First-principles data

| Crystal | System | Theory | Remark | In 3d5/2 binding energy shift relative to the substrate peak [eV] |
|---|---|---|---|---|
| hydroxylated cubic bixbyite In₂O₃(111) (3.4 bridging OH/nm²) | surface In atom (bonded to 5 O, and to O of the adsorbate; 1.2 Å below the adsorbate-free surface's top heavy atom; In-O 2.10 to 2.34 Å, In-adsorbate O 2.33 Å) beside intact adsorbed HCOOH, adsorbate coverage of 0.56 per nm² | PBEsol ΔSCF on r²SCAN+rVV10 geometries | at best metastable, as a reacted form is lower | 0.16 |
| InAs(110) (clean surface) | surface In atom (bonded to 3 As, and to S of the adsorbate; 0.2 Å below the adsorbate-free surface's top heavy atom) beside the adsorbed product of the step H2S → SH* + H* (H2S dissociates at a bond to H), adsorbate coverage of 0.64 per nm² | PBEsol ΔSCF on r²SCAN+rVV10 geometries | its lab check passed, but had no case like this; the product may have lower forms | -0.03 |